Simulation summary

[DFT-r2SCAN] amorphous InGaZnO4 (cooled at 3 K/ps), 14 non-hydroxyl O atoms (those within 4 Å of the defect) at interstitial H (charge +1; as a hydroxyl; nearest metals In at 2.3 Å, Zn at 2.4 Å, Zn at 2.4 Å, Ga at 2.7 Å and In at 2.8 Å) (remark: not checked against measurements; a learned potential made the glass; includes a lasting rearrangement of the glass; without the cell's charged background, about 0.2 eV higher per unit of positive charge): mean initial-state O 1s binding-energy shift (relative to the same atoms without the defect) = 0.00 eV